{"compound": "ordered Sn0.5Ge0.5Se", "space_group": "R3m, no. 160", "system": "temperature: 900, bands: hse06, carriers: electrons, doping: 19", "method": "perturbation theory (r2SCAN)", "ε∞ used in AMSET": 12.8}
{"compound": "CdHg2S4Zn", "space_group": "I-42m, no. 121", "system": "temperature: 600, bands: hse06, carriers: holes, doping: 19", "method": "perturbation theory (r2SCAN)", "ε∞ used in AMSET": 7.2}
{"compound": "chalcopyrite BeSnAs2", "space_group": "I-42d", "method": "perturbation theory (r2SCAN)", "ε∞ used in AMSET": 11.5}
{"compound": "AlAs3NaSb", "space_group": "Pnma, no. 62", "system": "temperature: 600, bands: hse06, carriers: electrons, doping: 19", "method": "perturbation theory (r2SCAN)", "ε∞ used in AMSET": 11.5}
{"compound": "MgSb2", "space_group": "I4122", "system": "temperature: 300, bands: hse06, carriers: holes, doping: 19", "method": "perturbation theory (r2SCAN)", "ε∞ used in AMSET": 13.8}
{"compound": "CoLiSiTi", "space_group": "F-43m, no. 216", "system": "temperature: 900, bands: hse06, carriers: holes, doping: 19", "method": "perturbation theory (r2SCAN)", "ε∞ used in AMSET": 19.3}
{"compound": "Bi2CaHg2Na2Sr", "space_group": "I-42d, no. 122", "system": "temperature: 300, bands: hse06, carriers: holes, doping: 19", "method": "perturbation theory (r2SCAN)", "ε∞ used in AMSET": 23.7}
{"compound": "LaNa6Sb3", "space_group": "R-3m, no. 166", "method": "perturbation theory (r2SCAN)", "ε∞ used in AMSET": 9.8}
{"compound": "Bi2Nb3Te5", "space_group": "R3m, no. 160", "method": "perturbation theory (r2SCAN)", "ε∞ used in AMSET": 24.6}
{"compound": "Ca6FNSn2", "space_group": "Fm-3m, no. 225", "method": "perturbation theory (r2SCAN)", "ε∞ used in AMSET": 14.4}
{"compound": "alpha-OSn", "space_group": "P4/nmm, no. 129", "system": "temperature: 900, bands: hse06, carriers: electrons, doping: 19", "method": "perturbation theory (r2SCAN)", "ε∞ used in AMSET": 6.9}
{"compound": "As2BaGeSn", "space_group": "P4_2mc, no. 105", "system": "temperature: 300, bands: hse06, carriers: electrons, doping: 19", "method": "perturbation theory (r2SCAN)", "ε∞ used in AMSET": 12.2}
{"compound": "Sn6As7P", "space_group": "C2", "system": "temperature: 900, bands: hse06, carriers: holes, doping: 19", "method": "perturbation theory (r2SCAN)", "ε∞ used in AMSET": 14.9}
{"compound": "ordered Sn0.5Ge0.5Te", "space_group": "R3m, no. 160", "system": "temperature: 900, bands: hse06, carriers: electrons, doping: 19", "method": "perturbation theory (r2SCAN)", "ε∞ used in AMSET": 39.5}
{"compound": "wurtzite AlSb", "space_group": "P6_3mc, no. 186", "system": "temperature: 900, bands: hse06, carriers: electrons, doping: 19", "method": "perturbation theory (r2SCAN)", "ε∞ used in AMSET": 10.0}
{"compound": "CdMgO6Sn2", "space_group": "R3, no. 146", "system": "temperature: 300, bands: hse06, carriers: electrons, doping: 19", "method": "perturbation theory (r2SCAN)", "ε∞ used in AMSET": 3.9}